Calculated properties

| Formula | System | Functional | Remark | Reaction energy of the ligand's uptake [eV] |
|---|---|---|---|---|
| (001)-oriented SnF4 surface | reaction Sn(hfac)2* + F* + Hhfac(g) → Sn(hfac)3* + HF(g) at a top Sn atom (originally bonded to 6 F), 1.65 nm² surface cell | ωB97M-V//r2SCAN+rVV10 | not checked against measurements; a state may be metastable; crowded by its periodic images | 1.03 |